{"compound": "2×2 adatom structure of clean Si(111)", "system": "band of the Si-B stretch of BH3 bonded to Si (one mode per cell) at the reacting site after the step B2H6(g) → BH3* + BH3(g) (at an adatom and the nearest rest atom (bare Si and bare Si)), cell area 1.5 nm²", "method": "r²SCAN+rVV10", "remark": "the product may have lower forms", "harmonic wavenumber [cm-1]": 542, "harmonic wavenumber with D in place of H [cm-1]": 509}
{"compound": "4H-SiC", "system": "Ti_Si-H_i complex, 4H polytype, charge 0, spin 1/2, on the quasi-cubic site of Si, about Cs symmetry, nucleus: H with 1 C at 1.12 Å and 1 Ti at 1.78 Å, part of the defect, 1.78 Å from the atom with the most spin", "method": "HSE06 hybrid DFT", "remark": "this charge is never the stable one", "principal ¹H hyperfine value (smallest in size) [MHz]": -13.6, "principal ¹H hyperfine value (middle in size) [MHz]": -17.0, "principal ¹H hyperfine value (largest in size) [MHz]": 30.2}